r2SCAN+rVV10 run on Al(111) + 3.6 I nm⁻² (terrace), etch step *AlI + *I → AlI2(g) (the Al is an adatom, and takes I from the terrace), 1.10 nm² cell (remark: the saddle may be that of another motion) finished: aluminum-iodine distance in the transition-state geometry, for the bond that forms = 3.94 Å, Al–I distance at the saddle point, shorter of two bonds broken by the reaction = 2.67 Å, r‡(Al-I), longer of two cleaved bonds = 3.42 Å, lower bound on the imaginary frequency of the first-order saddle point = 15 cm^-1